Calculations on In3BP2As2 [Amm2, orthorhombic] with mTASK (remark: doubtful: the gap is so narrow that the bands may be inverted) yield an electron effective mass of 0.07 m_0.
Calculations on Ca2SnGeSe4 [P2/m] with AK13 yield an electron effective mass of 0.38 m_0.
With DFT-PBEsol, we obtain for In2Ga4AlN7 [Imm2, orthorhombic] an electron effective mass of 0.13 m_0.
Calculations on NaGaIn2Br6 [R-3, rhombohedral] with r2SCAN+SOC yield an electron effective mass of 0.88 m_0.
With DFT (r2SCAN), we obtain for CdMg6S7 [R3m, rhombohedral] an electron effective mass of 0.32 m_0.
With DFT (r2SCAN), we obtain for K2PdH6 [Fm-3m, cubic] an electron effective mass of 0.59 m_0.
Calculations on Sr2ScIn3O8 [Cm, monoclinic] with r2SCAN+D3(BJ)-ATM yield an electron effective mass of 0.36 m_0.
Calculations on Zr2Ti2PdPt3Si4 [Fmm2, orthorhombic] with DFT (r2SCAN) yield an electron effective mass of 0.66 m_0.
With DFT (r2SCAN), we obtain for LiAgZnGeTe4 [I-4] (remark: doubtful) an electron effective mass of 0.26 m_0.
With r2SCAN+D3(BJ), we obtain for BaBiAsO6 [P312, trigonal] an electron effective mass of 0.51 m_0.
Calculations on CsAg2Cl3 [Immm] with DFT (LDA) yield an electron effective mass of 0.32 m_0.
With PBEsol+SOC, we obtain for NaAlSe2 [P-3m1] an electron effective mass of 0.40 m_0.